Calculations on an O atom (in C7H12HfNO; bonded to H and Hf, and to Zr of the surface) of the adsorbed product of the step O-Hf(C5H5)(NMe2)2* + H2O → O-Hf(C5H5)(NMe2)(OH)* + HNMe2 (earlier: HfCp(NMe2)3 binds at O-H and loses NMe2 as HNMe2) on hydroxylated m-ZrO₂(001) at a bridging OH coverage of 7.5 nm⁻² (coverage 0.93 × 10¹⁴ cm⁻²) with PBEsol ΔSCF on r2SCAN+rVV10 geometries (remark: not checked against measurements; the product may have lower forms) yield an O 1s BE shift from O with 2 bonded H neighbors in H₂O vapor of -3.08 eV.